[r2SCAN meta-GGA] KHf2N3 [No. 164] (remark: without LO-TO splitting): top zone-centre optical mode = 650 cm⁻¹
[HSE06 hybrid DFT] SnGeSe4 [C2], -2% uniaxial strain along [100] (remark: without LO-TO splitting): top zone-centre optical mode = 290 cm⁻¹